DFT results

compound & symmetry & case & measured & functional & remark & result \\
\hline
Ag$_{5}$O$_{9}$Sc & P1, triclinic & two widely spaced dopants & - & r2SCAN meta-GGA & - & pair interaction energy (negative = attractive) -0.156 eV \\
fcc HRu & - & (0 0 1) face, 11.9 Å thick layer & - & GGA-PBEsol & - & electron work function 5.18 eV \\
Co$_{3}$Si & P6$_{3}$/mmc, hexagonal & titanium-for-silicon substitution, site fraction 1/6 & - & r²SCAN+rVV10 & - & substitution energy 0.48 eV \\
As$_{3}$In$_{5}$PSb & Imm2, orthorhombic & (0 1 0) face, 8.7 Å thick layer & - & TM & - & ionization energy 4.74 eV \\
Al$_{2}$Co$_{3}$Ni$_{2}$Ti$_{3}$ & C2/m, monoclinic & - & - & PET-OMat-S (machine-learned potential) & - & Θ$_{D}$ (elastic) 416.2 K \\
TiGeO4 & Pmc21 & neutral O vacancy (next to 2 Ge and 1 Ti), 24-atom cell, from the pure elements & - & HSE06 hybrid DFT & doubtful: it includes the strain energy of another functional's geometry & formation energy 3.60 eV \\
Cl$_{6}$LaRb$_{3}$ & C2/m, monoclinic & (0 1 0) face, 8.0 Å thick layer & - & AM05 & - & ionization energy 6.27 eV \\
C$_{2}$Hf$_{3}$N$_{2}$Ti & P4/mmm, tetragonal & neutral carbon monovacancy (next to 6 Hf), 32 atoms/cell & - & r2SCAN meta-GGA & - & avg. 1NN radial relaxation around the defect (+ outward, − inward) 0.060 Å; max. displacement of host atoms 0.061 Å \\
PbS & P2$_{1}$/m, monoclinic & (0 1 0) face, 4.0 Å thick layer & bulk PbS (rocksalt, Fm-3m): smallest direct gap = 0.41 eV (300 K, direct) & HSE06 hybrid DFT & - & calculated lowest direct band-gap energy E$_{dir}$ 2.302 eV \\
In6P4AsSb & P3m1 & neutral In vacancy (site 1 of 6), 36-atom cell & - & GGA-PBEsol & doubtful: the moment doesn't fit the electron count, so bands are partly filled on this k-mesh & total spin moment m$_{s}$ of the cell 1.532 μB; max. atomic spin moment m$_{s}$ 0.253 μB \\
SSeV$_{2}$ & Pmc2$_{1}$, orthorhombic & - & - & GGA-PBEsol & doubtful: two programs disagree under PBEsol & extinction coefficient k at 589 nm 3.204 \\
Ge$_{3}$Si$_{8}$Sn$_{5}$ & P1, triclinic & neutral germanium monovacancy (next to 1 Si and 3 Sn), 32-atom host supercell, chemical potentials taken from the elemental phases & - & DFT-LDA & doubtful: it includes the strain energy of another functional's geometry & formation energy 1.95 eV \\
Ba2UNiO6 & Fm-3m & neutral U vacancy, 40-atom cell, from the pure elements & - & GGA-PBEsol & doubtful & formation energy 12.77 eV \\
C40 NbSi$_{2}$ & P6$_{4}$22, hexagonal & (11$\bar{2}$0) face, 8.7 Å thick layer & - & r2SCAN meta-GGA & - & ⟨d$_{NN}$⟩ 2.545 Å; slab thickness between the outermost nuclei 7.141 Å; minimum atomic pair distance r$_{min}$ 2.500 Å \\
Ga$_{2}$Mn$_{2}$Si & P$\bar{3}$m1, trigonal & (0001) face, 10.0 Å thick layer & - & GGA-PBEsol & - & electron work function 4.50 eV \\
Au$_{6}$Cu$_{7}$ & R$\bar{3}$m, rhombohedral & - & - & MACE-MPA-0 (machine-learned potential) & - & mean atomic volume 14.8 Å³ per atom \\